Simulation summary

* (112̄0) ordered Ga₀.₅Al₀.₅N surface (P3m1, no. 156), 4.8 Å film: LDA electron affinity 4.25 eV